First-principles data

ordered Sb<sub>0.5</sub>As<sub>1.5</sub>In (P-6m2), neutral Sb vacancy defect (Vac<sub>Sb</sub>), 24-site supercell / WC / density of states N(E) averaged over approximately E<sub>F</sub> ± 0.4 eV 0.470 states/eV per atom
hP12-tungsten diboride (P6<sub>3</sub>/mmc), Al on the B site (Al<sub>B</sub>) (site 3 of 3), with 12.5% aluminum / GGA-PBEsol / density of states N(E) averaged over approximately E<sub>F</sub> ± 0.4 eV 0.400 states/eV per atom